Calculated properties

r2SCAN+rVV10 gives rubidium fluorosulfite (001) in P2_1/m, no. 11 (20.4 Å film) (remark: doubtful: it includes the strain energy of another functional's geometry) a surface energy per unit area of 0.18 J m-2.